Calculated properties

## gas-phase reaction Rh(Me-amd)(C2H4)2 + NH3 → Rh(NH2)(C2H4)2 + HMe-amd, Me-amd: N,N'-dimethylacetamidinato
transition-state theory on PBE0-D3(BJ) results
remark: not checked against measurements; the saddle lies below the separated products; the barrier from the reactants' complex may be much higher
common logarithm of the pseudo-unimolecular rate constant in s⁻¹ at 300 °C with the co-reactant at 100 Pa: -2.4
common logarithm of the pseudo-unimolecular rate constant in s⁻¹ at 400 °C with the co-reactant at 100 Pa: -0.7

## the gas-phase reaction AlMeCl2 + HF → AlFCl2 + CH4
transition-state theory on r2SCAN-D4//PBE0-D3(BJ) results
remark: not checked against measurements; the reactants first form a complex; the barrier from the reactants' complex may be much higher
common logarithm of the pseudo-unimolecular rate constant in s⁻¹ at 200 °C with the co-reactant at 100 Pa: 5.8
common logarithm of the pseudo-unimolecular rate constant in s⁻¹ at 300 °C with the co-reactant at 100 Pa: 5.2
common logarithm of the pseudo-unimolecular rate constant in s⁻¹ at 400 °C with the co-reactant at 100 Pa: 4.8